DFT results

LAK gives α-quartz SiO2 [P3_221] (-1% biaxial strain in the (0001) plane) a CBM effective mass of 0.48 m₀. As measured, SiO2 (amorphous) has an electron mass of 0.5 m_e (film, tunnelling effective mass, thermally grown thin oxide, Fowler-Nordheim tunnelling).
optB88-vdW predicts that BaH2 [Pnma] has a CBM effective mass of 0.62 m₀.
PBE gives Mg2TeS [P-4m2] a CBM effective mass of 0.24 m₀.
PBE gives Ge5SnN8 [Pm] (-0.5% biaxial strain in the (100) plane) a CBM effective mass of 0.20 m₀.
PBE predicts that LiMn2N2F2 [Cm] (+0.5% biaxial strain in the (001) plane) (remark: not the ground state; doubtful: the gap is so narrow that the bands may be inverted) has a CBM effective mass of 3.36 m₀.
RPBE gives Ba3Ti2PbO9 [Cmmm] a CBM effective mass of 0.44 m₀.
PBE+D3(BJ) gives MgZn4SSe4 [Imm2] a CBM effective mass of 0.12 m₀.
PBEsol predicts that Na4HgP2 [R-3m] has a CBM effective mass of 0.22 m₀.